According to r2SCAN+rVV10, LiPoO2Br (010) (space group P21/m) (8.2 Å slab) has a surface energy γ of 0.53 J m-2.
At the HSE06 level, Ca5MgS6 (010) (space group C2/m) (17.7 Å slab) shows a surface energy γ of 0.94 J m-2.
At the HSE06 level, Hf3TaNb2C6 (010) (space group C2/m) (9.6 Å slab) (remark: doubtful: it includes the strain energy of another functional's geometry) shows a surface energy γ of 3.64 J m-2.
At the HSE06 level, CoPd2 (001) (space group I4/mmm) (16.6 Å slab) (remark: doubtful: it includes the strain energy of another functional's geometry) shows a surface energy γ of 1.15 J m-2.
At the HSE06 level, the (010) surface of Cs2HOCl (space group P21/m) (9.3 Å film) shows a surface energy γ of 0.14 J m-2.
At the AM05 level, BaOsF6 (11-20) (space group R-3) (11.2 Å slab) (remark: doubtful: it includes the strain energy of another functional's geometry) shows a surface energy γ of 0.25 J m-2.
According to WC, MgCd2S3 (001) (space group Immm) (11.3 Å slab) (remark: doubtful: it includes the strain energy of another functional's geometry) has a surface energy γ of 0.72 J m-2.
According to LDA, VCuAl (001) (space group P4/nmm) (8.4 Å slab) (remark: doubtful: it includes the strain energy of another functional's geometry) has a surface energy γ of 1.99 J m-2.
At the rev-vdW-DF2 level, Ca2Pd2Ga (100) (space group C2/c) (9.5 Å slab) (remark: doubtful: it includes the strain energy of another functional's geometry) shows a surface energy γ of 1.04 J m-2.
According to PBEsol, MgTiCuIn (110) (space group P4mm) (10.7 Å slab) has a surface energy γ of 1.24 J m-2.
At the HSE06 level, Ti2GeO6 (001) (space group P42/mnm) (17.6 Å slab) shows a surface energy γ of 1.95 J m-2.
According to HSE06, the (110) surface of Mg4La2PtAg (space group Amm2) (9.7 Å film) (remark: doubtful: it includes the strain energy of another functional's geometry) has a surface energy γ of 1.13 J m-2.